formula & symmetry & case & functional & result \\
\hline
Zr2O3S & Pmm2 & +2% (001) biaxial strain, out-of-plane dimension fixed & DFT (PBE) & energy difference ΔE with respect to the unstrained lattice 10.20 meV atom⁻¹; average of the two in-plane principal stresses (tension taken as positive) 4.957 GPa \\
GaAlBi2 & P-4m2 & [001] axis strained uniaxially by -2% & DFT (LDA) & energy difference ΔE with respect to the unstrained lattice 1.685 meV atom⁻¹; uniaxial stress (tension positive) -0.889 GPa \\